According to r²SCAN+D3(BJ), BiTeF (space group #156) (uniaxially strained by +1.6% along [11-20]) has a min. optical phonon freq. at Γ (imag. as negative) of 65.88 1/cm. According to r²SCAN+D3(BJ), Sr2CN2F2 (space group #164) has a min. optical phonon freq. at Γ (imag. as negative) of 69.43 1/cm, an ε∞ (isotropic average) of 2.555, a direction-averaged n(0) of 1.598 and a linear birefringence (e-ray index minus o-ray index) of 0.181.